Simulation summary

K2NaGaAs2 (Ibam, No. 72), temperature: 300 K by r²SCAN+rVV10 → lattice thermal conductivity within one 100 nm grain (a) 1.5 W/(m K), lattice thermal conductivity within one 100 nm grain (b) 0.89 W/(m K), lattice thermal conductivity within one 100 nm grain (c) 2.2 W/(m K)
CaCu(SeO3)2 (C2/c, No. 15), temperature: 600 K by DFT-r2SCAN → lattice thermal conductivity within one 100 nm grain (a) 1.1 W/(m K), lattice thermal conductivity within one 100 nm grain (b) 2.3 W/(m K), lattice thermal conductivity within one 100 nm grain (c) 1.6 W/(m K)